Calculated properties

Q: What does transition-state theory on rev-vdW-DF2//r²SCAN+rVV10 give for the reaction O-H* + SiMe2(nBu)(NMe2) → O-SiMe2(nBu)* + HNMe2 (SiMe2(nBu)(NMe2) = butyl(dimethylamino)dimethylsilane) on SiOCH, modeled as methylated amorphous SiO2 with 2.8 Si-CH3 and 1.4 OH per nm² (cell footprint 1.45 nm², gas pressure set to 10 Pa) (remark: this method missed its lab check on sticking probabilities; one patch of a glass that a learned potential made; the slab may have a lower form)?
A: The log10 of the net rate per site in s⁻¹, ignoring competing reactions (150 °C) is -0.1, the log10 of the net rate per site in s⁻¹, ignoring competing reactions (250 °C) is -0.8, the log10 of the net rate per site in s⁻¹, ignoring competing reactions (350 °C) is -1.3 and the log10 of the net rate per site in s⁻¹, ignoring competing reactions (450 °C) is -1.6.